Calculated properties

| compound | case | theory | remark | change in apparent activation energy relative to the clean surface, both measured from the gas phase [eV] |
|---|---|---|---|---|
| reaction Ru(CH2CHCH2)2(cod)* → Ru(CH2CHCH2)(cod)* + CH2CHCH2* on Ru(0001) precovered with 7.5 NH per nm² | 1.59 nm² cell, cod: 1,5-cyclooctadiene | optB88-vdW//rev-vdW-DF2 | the same calculation in rev-vdW-DF2 missed its lab check on clean surfaces' barriers; the layer has a lower arrangement that the search missed; it binds differently on the clean surface; the clean surface's value is doubtful | 1.28 |
| reaction SiH3N(CH3)2* → N(CH3)2* + SiH3* on Si-terminated CoSi2(111) precovered with 3.4 (EtCp) per nm² | surface cell area 1.49 nm² | rev-vdW-DF2 | this method missed its lab check on clean surfaces' barriers; the layer has a lower arrangement that the search missed; it binds differently on the clean surface; the clean surface's cell may differ in width; the clean surface's value is doubtful | 1.42 |
| reaction MoCp2Cl2* + H* → MoCp2Cl* + HCl* on Mo(110) precovered with 11.4 H per nm² | surface cell area 1.75 nm² | r²SCAN+rVV10//rev-vdW-DF2 | the same calculation in rev-vdW-DF2 missed its lab check on clean surfaces' barriers; a lower path, on which other bonds change too, may exist; the clean surface was searched harder than the layer; only an estimate, as no saddle converged; it binds differently on the clean surface; the clean surface's cell may differ in width; the clean surface's value is doubtful | 1.12 |
| splitting of surface-bound TaF₅ into adsorbed TaF₄ and one fluorine adatom on the silicon-terminated (101̄2) face of TaSi₂ precovered with 13.8 hydrogen atoms per square nanometer | surface cell area 1.53 nm² | RPBE//rev-vdW-DF2 | the layer rearranges into a higher form than its reference, and a lower one may exist; it binds differently on the clean surface | 0.48 |
| SiCl₄(ads) → SiCl₃(ads) + Cl(ads) on Si-terminated IrSi(011), axes b < a < c, at an Si precoverage of 7.6 nm⁻² | surface cell area 1.57 nm² | r²SCAN+rVV10//rev-vdW-DF2 | the same calculation in rev-vdW-DF2 missed its lab check on clean surfaces' barriers; the saddle is mainly another motion than the bond's breaking; it binds differently on the clean surface | -0.30 |
| reaction Co(tmeda)Cl2* → Co(CH3N(CH2)CH2CH2N(CH3)CH3)Cl2* + H* on Co/Si-terminated CoSi(100) precovered with 14.1 Si per nm² | 1.56 nm² cell, tmeda: tetramethylethylenediamine | rev-vdW-DF2 | this method missed its lab check on clean surfaces' barriers; the surface itself rearranges; the clean surface was searched harder than the layer; it binds differently on the clean surface | 1.92 |
| SiH₂I₂(ads) → SiH₂I(ads) + I(ads) on Si-terminated RhSi(011), MnP structure with axes b < a < c, at an F precoverage of 10.1 nm⁻² | surface cell area 1.58 nm² | r²SCAN+rVV10//rev-vdW-DF2 | the same calculation in rev-vdW-DF2 missed its lab check on clean surfaces' barriers; the layer has a lower arrangement that the search missed; the barrier may be too high, as the path starts above the reactants' lowest state; the surface itself rearranges; counts from the reactant's rearranged layer; the top may be too high, as its layer is in a higher form than the reactant's; may include a further rebuilding of the surface; the clean surface's value is doubtful | 2.22 |
| (CH₃)₂NNH₂(a) → CH₃N(CH₂)NH₂(a) + H(a) on Rh(111) precovered with 1.3 hexafluoroacetylacetonato ligands/nm² | 1.57 nm² cell, hfac: hexafluoroacetylacetonate | RPBE//rev-vdW-DF2 | the clean surface's cell may differ in width | -0.33 |